Calculated properties

With HSE06-D3(BJ)//r²SCAN+rVV10 with a ωB97M-V cluster correction, we obtain for the etch step (*Ge)(*Si)(*SiH)Ge(OH) + H2O(g) + H2O(g) → (*Ge)(*Si)Ge(OH)2 + *SiH2 + H2O(g) (H2O breaking the Ge-Si dimer bond, with a second H2O as the proton's relay) on H/Si0.5Ge0.5(100)-(2×1) at a coverage of one H on each dimer atom (at the Ge that starts bonded to O at 1.81, Si at 2.40, Si at 2.48 and Ge at 2.45 Å, whose 2.48 Å bond breaks, 1.22 nm² cell) (remark: not checked against measurements; one random arrangement of the alloy) a total binding energy of the two coadsorbed reactants relative to the free molecules and surface (negative if bound) of -0.92 eV, an energy of reaction for infinitely separated reactants and products of -0.42 eV, a final-state energy relative to the separated reactants (products still adsorbed) of -0.77 eV and an energy required to desorb the volatile reaction product of 0.35 eV.
With HSE06-D3(BJ)//r²SCAN+rVV10 with a ωB97M-V cluster correction, we obtain for the reaction N-Ti(NMe2)3* + NH3 + NH3 → N-Ti(NH2)(NMe2)2* + HNMe2 + NH3 (co-reactant's ligand exchange; following N-H* + Ti(NMe2)4 → N-Ti(NMe2)3* + HNMe2; the grafted Ti is bonded to one NH of the surface) on (0001) face of β-Si3N4 bearing 6.0 NH2 and 6.0 NH per 100 Å² (1.50 nm² cell) (remark: not checked against measurements) a coadsorption energy of both molecules in the pre-reaction state, negative when bound of -0.64 eV, an energy of reaction ΔE_r (reactants and products both separated) of 0.03 eV, an energy change on going from infinitely separated reactants to surface-bound products, before any desorb of -0.28 eV and a desorption energy of both gaseous products of 0.31 eV.
With r²SCAN+rVV10, we obtain for the etch step (*O)3Si(OH) + HF(g) + NH3(g) → (*O)2SiF(OH) + *OH + NH3(g) (HF breaking the Si-O back bond, with NH3 as the proton's relay) on amorphous SiO2 with an OH coverage of 4.1 nm⁻² (at a site where one Si atom starts bonded to O at 1.59, O at 1.61, O at 1.64, O at 1.65 Å, 1.45 nm² cell) (remark: not checked against measurements; a proton is already shared or passed in the adsorbed state; one patch of a glass that a learned potential made; one site of one small amorphous model; the surface is metastable, as it has a lower form) a total binding energy of the two co-adsorbed molecules before reaction (negative if bound) of -1.83 eV.
Calculations on the etch step (*N)(*O)2Si(NH2) + HF(g) + HF(g) → (*N)(*O)SiF(NH2) + *OH + HF(g) (HF breaking the Si-O back bond, with a second HF as the proton's relay) on amorphous Si2N2O with 1.7 NH2, 3.4 OH and 3.4 NH per nm² (at the Si that starts bonded to O at 1.63, O at 1.64, N at 1.71 and N at 1.72 Å, whose 1.63 Å bond breaks, 1.18 nm² cell) with r²SCAN+rVV10 (remark: not checked against measurements; one patch of a glass that a learned potential made; one site of one small amorphous model; the surface is metastable, as it has a lower form) yield a total binding energy of the two coadsorbed reactants relative to the free molecules and surface (negative if bound) of -1.82 eV and an energy of the separated products relative to the separated reactants for the best site found of -0.65 eV.
Calculations on the etch step (*Ge)Ge(OH)3 + H2O(g) + NH3(g) → *GeH + Ge(OH)4(g) + NH3(g) (H2O breaking the last Ge-Ge back bond, with NH3 as the proton's relay; once the site has reacted with 2 H2O) on H-covered Ge(110) with one adatom bound to each topmost Ge (1.36 nm² cell) with RPBE//r²SCAN+rVV10 (remark: not checked against measurements) yield a total binding energy of the two coadsorbed reactants relative to the free molecules and surface (negative if bound) of -0.45 eV.
Calculations on the etch step *YF3 + *O + HF(g) + HF(g) → *YF3-F + *O-H + HF(g) (HF splitting its H-F bond over YF3 and O, with a second HF as the proton's relay) on fluorinated bixbyite Y2O3(111), with 9.3 F per nm² (1.94 nm² cell) with r²SCAN+rVV10 (remark: not checked against measurements; the surface has many forms, and lower ones may exist) yield a total binding energy of the two coadsorbed reactants relative to the free molecules and surface (negative if bound) of -1.52 eV, an energy of reaction for infinitely separated reactants and products of -0.05 eV and a final-state energy relative to the separated reactants (products still adsorbed) of -1.23 eV.
Calculations on the etch step *Zn + *SH + HF(g) + NH3(g) → *Zn-F + H2S(g) + NH3(g) (HF turning SH into H2S, with NH3 as the proton's relay) on cubic (zinc-blende) ZnS(110) with one H2S per top Zn, 1/3 dissociated as SH + H (1.22 nm² cell) with RPBE//r²SCAN+rVV10 (remark: not checked against measurements) yield a total binding energy of the two co-adsorbed molecules before reaction (negative if bound) of -0.58 eV and a reaction energy at infinite separation of both reactants and products of -0.10 eV.
With r²SCAN+rVV10, we obtain for the etch step *Al + *OH + HF(g) + HF(g) → *Al-F + HF(g) + H2O(g) (HF turning OH into H2O, with a second HF as the proton's relay) on OH- and H-covered (10-10) face of AlN (one OH on each topmost aluminum, one H on each topmost nitrogen) (0.93 nm² cell) (remark: not checked against measurements; the surface is metastable, as it has a lower form) a total binding energy of the two coadsorbed reactants relative to the free molecules and surface (negative if bound) of -1.62 eV, an energy of reaction for infinitely separated reactants and products of -0.43 eV, an energy of the separated products relative to the separated reactants for the best site found of -0.43 eV, a final-state energy relative to the separated reactants (products still adsorbed) of -1.49 eV and a total desorption energy of the two gaseous products of 1.06 eV.
With HSE06-D3(BJ)//r²SCAN+rVV10 with a CCSD(T) cluster correction, we obtain for the etch step (*Si)(*SiH)2Si(OH) + H2O(g) + NH3(g) → (*SiH)2Si(OH)2 + *SiH + NH3(g) (H2O breaking the Si-Si back bond, with NH3 as the proton's relay) on H-covered Si(110) with one adatom bound to each topmost Si (1.25 nm² cell) (remark: not checked against measurements) a total binding energy of the two coadsorbed reactants relative to the free molecules and surface (negative if bound) of -0.79 eV, an energy of reaction for infinitely separated reactants and products of -0.46 eV, a final-state energy relative to the separated reactants (products still adsorbed) of -0.63 eV and an energy required to desorb the volatile reaction product of 0.17 eV.
With r²SCAN+rVV10, we obtain for the etch step *Ga + *OH + HF(g) + NH3(g) → *Ga-F + H2O(g) + NH3(g) (HF turning OH into H2O, with NH3 as the proton's relay) on OH- and H-covered (10-10) face of GaN (one OH on each topmost gallium, one H on each topmost nitrogen) (0.99 nm² cell) (remark: not checked against measurements) a total binding energy of the two coadsorbed reactants relative to the free molecules and surface (negative if bound) of -1.46 eV, an energy of reaction for infinitely separated reactants and products of -0.25 eV, an energy of the separated products relative to the separated reactants for the best site found of -0.25 eV, a final-state energy relative to the separated reactants (products still adsorbed) of -1.50 eV and a total desorption energy of the two gaseous products of 1.26 eV.
With HSE06-D3(BJ)//r²SCAN+rVV10, we obtain for the etch step *ZnF + *O + HF(g) + H2O(g) → *ZnF-F + *O-H + H2O(g), where F is shared with Zn and Zn (HF splitting its H-F bond over ZnF and O, with H2O as the proton's relay) on fluorinated wurtzite ZnO(10-10) with 11.9 F per nm² (at a site with one Zn that starts bonded to O at 1.88, O at 1.93, O at 1.99 and F at 2.05 Å, 1.34 nm² cell) (remark: not checked against measurements; the surface is metastable, as it has a lower form) a total binding energy of the two coadsorbed reactants relative to the free molecules and surface (negative if bound) of -1.32 eV, an energy of reaction for infinitely separated reactants and products of -0.80 eV, a final-state energy relative to the separated reactants (products still adsorbed) of -1.72 eV and an energy required to desorb the volatile reaction product of 0.92 eV.